Simulation summary

- Ge–H bond cleavage in the germanium cluster model GeH(GeH3)2-H by HF2⁻ in aqueous solution, direct mechanism with no adduct intermediate, 4 additional explicit waters, etchant concentration 1 mol/L: ωB97M-V/SMD//B3LYP-D4 (remark: this method missed its lab check) electronic energy of the pre-reaction complex with respect to the separated reactants -25.0 kJ mol⁻¹, electronic energy of the transition state relative to the separated reactants (Ge-F forms, Ge-H breaks and H transfer) 86.6 kJ/mol, relative electronic energy of the product complex (separated reactants set to zero) -13.8 kJ mol⁻¹